DFT results

formula	space group	system	functional	energy of formation [eV]
NpS	Fm-3m	neutral Np vacancy, 32-atom cell, S-rich	DFT-PBEsol	-1.22
Mg3Cd2Zn3O8	Cm	neutral Zn vacancy (site 2 of 3), 32-atom cell, from the pure elements	PET-OMat-S (machine-learned potential)	5.20